Calculated properties

## tetragonal Sn2ZrGeO8 (I-4, #82)
GGA-PBEsol results
remark: doubtful: the cell and its end members may not have kept one structure
energy of mixing from Zr3GeO8 and Sn3GeO8 in the I-42m structure: 6.285 meV/atom